Simulation summary

HfSc2Pt2Ag3 (space group Amm2)
functional: r²SCAN
transverse speed of sound in a polycrystal: 2.118 km/s
elastic Debye temperature: 265.2 K

KRuTeO6 (space group P312)
functional: SevenNet-0 (machine-learned potential)
remark: not the ground state; without LO-TO splitting
highest zone-center phonon frequency: 571 cm-1

MgLaPd2 (space group R-3m), (10-10) facet, slab thickness = 7.8 Å
functional: HSE
remark: doubtful: it includes the strain energy of another functional's geometry
surface energy: 1.06 J/m2

BaAu3Ga2 (space group P6/mmm), neutral H_i center, 36 atoms/cell
functional: r²SCAN
density of states within about 0.4 eV of the Fermi level: 0.390 states/eV per atom

La3Mn2Sb3O14 (space group R-3m), Fe substituting for Mn (8-fold site), 1 in 4
functional: r²SCAN
lattice constant a: 7.564 Å
lattice constant c: 17.74 Å
mean distance from the doped site to its 2 nearest neighbours: 1.951 Å
change in volume per atom: -0.211 %

TiSn3S3Se5 (space group Pm), two-dimensional crystal, 1-layer
functional: rVV10
formation energy: -0.45 eV/atom

ErPdAsP (space group P4/nmm), (100) facet, slab thickness = 3.9 Å
functional: PBEsol+SOC
largest spin moment on one atom: 2.293 μB
largest orbital moment on one atom, in size: 3.296 μB

La4CSe3 (space group P2/c), neutral Vac_La center (next to 2 C and 4 Se), vs. pure elements, 32 atoms/cell
functional: r²SCAN
formation energy: 2.93 eV

Zn4Cd6SeSTe8 (space group P1)
functional: GGA-PBEsol
mean distance from S to its 4 nearest neighbours: 2.509 Å

Pt2Si3 (space group P6_3/mmc), Pb_Pt center, 1 out of 12
functional: LDA
density of states within about 0.4 eV of the Fermi level: 0.306 states/eV per atom

NiCu2Al4 (space group I4/mmm), neutral Ni-on-Al antisite, 28-atom cell
functional: OFR2
density of states within about 0.4 eV of the Fermi level: 0.328 states/eV per atom

TiIn3 (space group I4/mmm), neutral C_i center, titanium-rich, 36 atoms/cell
functional: r2SCAN+SOC
remark: doubtful: it includes the strain energy of another functional's geometry
formation energy: 1.13 eV

La5Pd2Al (space group Fmmm), Pb_Al center, 1 out of 4
functional: GGA-PBEsol
substitution energy: -0.83 eV

Ti4NbGa3 (space group I4/mcm), (101) facet, slab thickness = 4.5 Å
functional: GGA-PBEsol
work function: 3.99 eV

BaSnS3 (space group C2/m)
functional: WC
mean electron effective mass: 0.32 m_e

ZrTiSe3Te (space group Pm), Sb_Te center (next to 2 Ti and 1 Zr), 1 out of 4
functional: LDA
density of states within about 0.4 eV of the Fermi level: 0.416 states/eV per atom

TiNbVIr (space group F-43m), (110) facet, slab thickness = 8.7 Å
functional: SOGGA
remark: doubtful: it includes the strain energy of another functional's geometry
surface energy: 2.85 J/m2

Ir7NiSn3Ge (space group Cm)
functional: HSE
remark: doubtful: it includes the strain energy of another functional's geometry
formation energy: -0.13 eV/atom

Ga2Al3N4P (space group R3m)
functional: r²SCAN
density of states within about 0.4 eV of the Fermi level: 0.062 states/eV per atom

Ba3ScSn2O9 (space group P-3m1), C_O center (next to 2 Sn), 1 out of 18
functional: HSE
density of states within about 0.4 eV of the Fermi level: 0.003 states/eV per atom

Ca2Ni2GaC (space group Immm)
functional: GGA-PBEsol
density of states within about 0.4 eV of the Fermi level: 0.431 states/eV per atom

FeNi5 (space group Pmmm)
functional: EAM (force field)
volume: 10.6 Å³/atom

Hf3Au2CuAl3 (space group P-62m)
functional: HISS
calculated band gap: 0.00 eV

Zn4SSe2Te (space group R3m), (11-20) surface, 10.0 Å film
functional: HSE
calculated band gap: 2.50 eV